InGa2BSb4 (R3m), at 4 GPa
functional: mBEEF
D(E) averaged from about 0.2 eV below to about 0.2 eV above E_F: 0.061 states/eV per atom

CrFCl2 (Immm), +2% (001) biaxial strain, out-of-plane dimension fixed
functional: SCAN
calculated energy band gap: 1.97 eV

Fe4Ir2GaGe (P-4m2)
functional: HSEsol
net spin moment: 1.58 Bohr magnetons per atom

CoPt3Ni4 (C2/m)
functional: SevenNet-l3i5 (machine-learned potential)
remark: without LO-TO splitting
top zone-centre optical mode: 264 cm⁻¹

CdSnBi2 (Pmmn)
functional: r2SCAN
D(E) averaged from about 0.2 eV below to about 0.2 eV above E_F: 0.454 states/eV per atom

TaTiNbMo3 (P2_1/m)
functional: PET-MAD-S 1.6 (machine-learned potential)
compression modulus: 153 GPa

La3Co2Zn2 (C2/m)
functional: PET-OMat-S (machine-learned potential)
minimum optical phonon frequency ω_min at the Γ point (imaginary modes negative): 46.31 cm⁻¹

MnInF6 (R-3m)
functional: HSE06
mean atomic volume: 12.3 Å^3/atom